Simulation summary

Within r2SCAN on r2SCAN+rVV10 geometries, a surface Ir atom (bonded to 9 Ir, and to Hf of the adsorbate; level with the adsorbate-free surface's top heavy atom) beside intact adsorbed HfI4 on bare Ir(111) (coverage 0.98 per nm²) (remark: partly dissociated, with a bond stretched by over 18%; at best metastable, as a reacted form is lower) is found to have a Bader charge of Ir (ground state) of -0.35 e and a Bader charge of Ir (with the core hole, counting its charge) of -0.47 e.